## tin at the coherent interface between Ir(111) and Ru(0001), lowest-energy site, 1 solute atom per 0.77 nm², 1:1 coincidence of surface unit cells, 0° in-plane rotation, Ru strained by 0.5% and 0.5%
r²SCAN results
remark: an idealized interface, with no sites tried inside the Ru
distance between the tin solute and its closest iridium neighbor: 2.75 Å
Q$_{Bader}$(Sn solute): 1.17 e
site volume of the Sn solute from Voronoi tessellation: 15.0 Å³